DFT results

Crystal	System	Functional	Remark	Result
amorphous Al2O3	reaction Al-O + HCl → Al-Cl + H-O of one molecule with one Al-O bond, at one 1.79 Å bond picked as typical, with the attacked Al bonded to 4 O, and the leaving O to 3 Al at angles of 125° and 134° to the bond, before the molecule comes	r2SCAN+rVV10	a learned potential made the glass	net atomic charge on the attacked Al (Bader) 2.49 e; Bader charge on the leaving O atom -1.67 e
a-Al₂SiO₅	reaction Al-O + H2O → Al-OH + H-O of one molecule with one Al-O bond, product of attack at the Al of one AlO4 unit, on a typical 1.81 Å bond whose leaving O was shared by 3 Al at 110° and 115° to it	r2SCAN+rVV10	a learned potential made the glass; other bonds change too; the attacked bond doesn't fully break	net atomic charge on the attacked Al (Bader) 2.51 e; Bader charge on the leaving O atom -1.50 e; Bader effective charge of the O atom originating from the molecule -1.50 e; Bader charge of the transferred hydrogen 0.66 e